First-principles data

CaCuP in P63/mmc, V_Ca^{×}, 24-atom cell, chemical potentials of the pure elements by LAK (remark: doubtful: it includes the strain energy of another functional's geometry) -> defect formation enthalpy ΔH_f 3.00 eV
FeIrMn2 in Fm-3m, neutral Ir vacancy, 32-atom cell, from the pure elements by PET-OMat-S (machine-learned potential) -> defect formation enthalpy ΔH_f 2.19 eV
Sn4C3Ge in R3m, Sn_Ge^{×}, 32-atom cell, chemical potentials of the pure elements by PET-MAD-S 1.6 (machine-learned potential) -> defect formation enthalpy ΔH_f 0.70 eV
HfZrSe3Te in P3m1, Hf_Zr^{×}, 24-atom cell, chemical potentials of the pure elements by DFT-LDA (remark: doubtful: it includes the strain energy of another functional's geometry) -> defect formation enthalpy ΔH_f 0.12 eV
PdNb2O3S3 in Cm, O_i^{×}, 27-atom cell, chemical potentials of the pure elements by DFT-LDA (remark: doubtful: it includes the strain energy of another functional's geometry) -> defect formation enthalpy ΔH_f -1.17 eV
Mo2S2SeTe in P3m1, Se_Mo^{×} (next to 3 S and 3 Te), 24-atom cell, chemical potentials of the pure elements by DFT-LDA (remark: doubtful: it includes the strain energy of another functional's geometry) -> defect formation enthalpy ΔH_f 4.14 eV
Hf2Zr2MoC5 in R-3m, neutral C vacancy (next to 3 Hf and 3 Mo), 30-atom cell, from the pure elements by PET-OMAD-S (machine-learned potential) -> defect formation enthalpy ΔH_f -0.16 eV
ThAgPO in P4/nmm, F_i^{×}, 32-atom cell, chemical potentials of the pure elements by r2SCAN+SOC (remark: doubtful: it includes the strain energy of another functional's geometry) -> defect formation enthalpy ΔH_f -1.51 eV
LiBSiO4 in I-4, O_i^{×}, 35-atom cell, chemical potentials of the pure elements by SevenNet-l3i5 (machine-learned potential) -> defect formation enthalpy ΔH_f 2.24 eV
Sc5Ta5Ge6 in Pm, V_Ta^{×} (site 1 of 4), 32-atom cell, chemical potentials of the pure elements by DFT (PBE) -> defect formation enthalpy ΔH_f 1.73 eV
LiPd2Sb in Fm-3m, Li_Pd^{×}, 32-atom cell, chemical potentials of the pure elements by r2SCAN meta-GGA (remark: doubtful: it includes the strain energy of another functional's geometry) -> defect formation enthalpy ΔH_f -0.22 eV
BaAl4 in I4/mmm, V_Al^{×} (4-fold site), +1.5% biaxial (001) strain, 25-atom supercell, Al-rich conditions by revPBE+D3(BJ) (remark: doubtful: it includes the strain energy of another functional's geometry) -> defect formation enthalpy ΔH_f 1.31 eV